Calculations on MoGaB4 [Immm] with PBEsol yield a longitudinal speed of sound in a polycrystal of 7.913 km/s, a transverse speed of sound in a polycrystal of 4.448 km/s and an elastic Debye temperature of 711.5 K. With EAM (force field), we obtain for NiAg7 intermetallic [Fm-3m] a longitudinal speed of sound in a polycrystal of 3.977 km/s, a transverse speed of sound in a polycrystal of 1.890 km/s and an elastic Debye temperature of 248.8 K. With HSE06, we obtain for V2IrRh5 intermetallic [I4/mmm] a longitudinal speed of sound in a polycrystal of 6.728 km/s, a transverse speed of sound in a polycrystal of 3.960 km/s and an elastic Debye temperature of 551.9 K. With EAM (force field), we obtain for L12 Co3Pt a longitudinal speed of sound in a polycrystal of 4.522 km/s, a transverse speed of sound in a polycrystal of 2.049 km/s and an elastic Debye temperature of 301.6 K. Calculations on the zirconium nickel silicide ZrNiSi [Imma] with PBEsol yield a longitudinal speed of sound in a polycrystal of 6.754 km/s, a transverse speed of sound in a polycrystal of 3.849 km/s and an elastic Debye temperature of 527.6 K. With PBEsol, we obtain for K4Br3Cl [Imm2] a longitudinal speed of sound in a polycrystal of 2.791 km/s, a transverse speed of sound in a polycrystal of 1.239 km/s and an elastic Debye temperature of 119.6 K. With PBEsol, we obtain for MgTe [F-43m] a longitudinal speed of sound in a polycrystal of 3.714 km/s, a transverse speed of sound in a polycrystal of 1.759 km/s and an elastic Debye temperature of 182.9 K. Calculations on La6Al3Zn2Cd intermetallic [Cmmm] with PBEsol yield a longitudinal speed of sound in a polycrystal of 3.701 km/s, a transverse speed of sound in a polycrystal of 1.992 km/s and an elastic Debye temperature of 222.6 K. Calculations on LaZnCu4 [F-43m] with PET-OMat-S (machine-learned potential) yield a longitudinal speed of sound in a polycrystal of 4.035 km/s, a transverse speed of sound in a polycrystal of 1.919 km/s and an elastic Debye temperature of 255.3 K. Calculations on MgRhPdZn intermetallic [F-43m] with MACE-MPA-0 (machine-learned potential) yield a longitudinal speed of sound in a polycrystal of 4.834 km/s, a transverse speed of sound in a polycrystal of 2.539 km/s and an elastic Debye temperature of 344.6 K. With PBEsol, we obtain for MgZnBe2Se4 [I-4] a longitudinal speed of sound in a polycrystal of 5.007 km/s, a transverse speed of sound in a polycrystal of 2.714 km/s and an elastic Debye temperature of 331.0 K. With PBEsol, we obtain for BGa5P6 [Pmm2] a longitudinal speed of sound in a polycrystal of 6.509 km/s, a transverse speed of sound in a polycrystal of 3.836 km/s and an elastic Debye temperature of 478.7 K. With PBEsol, we obtain for BaSr3Ni4Si4 [I4mm] a longitudinal speed of sound in a polycrystal of 3.521 km/s, a transverse speed of sound in a polycrystal of 2.122 km/s and an elastic Debye temperature of 244.8 K. Calculations on FePt5 intermetallic [Cmmm] with PBEsol yield a longitudinal speed of sound in a polycrystal of 4.488 km/s, a transverse speed of sound in a polycrystal of 2.202 km/s and an elastic Debye temperature of 301.5 K. With BEEF-vdW, we obtain for NaZnSb [F-43m] a longitudinal speed of sound in a polycrystal of 3.213 km/s, a transverse speed of sound in a polycrystal of 1.567 km/s and an elastic Debye temperature of 175.8 K. With r2SCAN, we obtain for Hf3Ag2AuZn6 intermetallic [Immm] a longitudinal speed of sound in a polycrystal of 3.898 km/s, a transverse speed of sound in a polycrystal of 1.801 km/s and an elastic Debye temperature of 238.3 K. Calculations on SrPd2Pt2Ag [Imm2] with PBEsol yield a longitudinal speed of sound in a polycrystal of 4.135 km/s, a transverse speed of sound in a polycrystal of 2.068 km/s and an elastic Debye temperature of 263.8 K. Calculations on W2ZnSe4 [Fd-3m] with HSE06 yield a longitudinal speed of sound in a polycrystal of 3.954 km/s, a transverse speed of sound in a polycrystal of 1.707 km/s and an elastic Debye temperature of 208.7 K. With r2SCAN, we obtain for ordered Ba0.5Sr1.5SnTe3 [Cm] a longitudinal speed of sound in a polycrystal of 3.433 km/s, a transverse speed of sound in a polycrystal of 1.998 km/s and an elastic Debye temperature of 197.5 K. With PET-MAD-S 1.6 (machine-learned potential), we obtain for SrAu4Ag intermetallic [F-43m] a longitudinal speed of sound in a polycrystal of 3.115 km/s, a transverse speed of sound in a polycrystal of 1.349 km/s and an elastic Debye temperature of 164.9 K. With MACE-MPA-0 (machine-learned potential), we obtain for YMgAl4 intermetallic [F-43m] a longitudinal speed of sound in a polycrystal of 6.040 km/s, a transverse speed of sound in a polycrystal of 3.184 km/s and an elastic Debye temperature of 393.4 K. With PBEsol, we obtain for CMo2N2Nb [Amm2] a longitudinal speed of sound in a polycrystal of 8.850 km/s, a transverse speed of sound in a polycrystal of 5.250 km/s and an elastic Debye temperature of 797.8 K. With r2SCAN, we obtain for K3La2TbS6 [C2/m] a longitudinal speed of sound in a polycrystal of 4.565 km/s, a transverse speed of sound in a polycrystal of 2.657 km/s and an elastic Debye temperature of 288.5 K. Calculations on ordered Ba0.5Ca0.5Zn0.5Mg0.5 [F-43m] with PET-OMat-S (machine-learned potential) yield a longitudinal speed of sound in a polycrystal of 3.183 km/s, a transverse speed of sound in a polycrystal of 1.794 km/s and an elastic Debye temperature of 186.0 K.